Computed values

K3CeSn2Se6 in C2/m / r2SCAN+rVV10 / density of electronic states at ε_F 0.56 per eV per atom
CsAg2CeF8 in I422 / r²SCAN / density of electronic states at ε_F 0.75 per eV per atom